Computed values

Q: What does dielectric-dependent PBE0 give for the a-Zr0.9Y0.1O1.95/AlGaAs2 heterojunction (remark: a learned potential made the glass; this method failed its lab check)?
A: The computed E_g of the dielectric is 5.486 eV.

Task: estimate the a dielectric-dependent hybrid+SOC result for the β-Al0.25Ga1.75O3/β-In0.25Ga1.75O3 heterojunction, (−201) orientation, at the in-plane lattice constant of β-Al0.25Ga1.75O3.
Answer: conduction band discontinuity ΔE_c (positive if higher in the second layer) -0.245 eV, computed band gap of the first layer 5.306 eV and computed band gap of the second layer 4.901 eV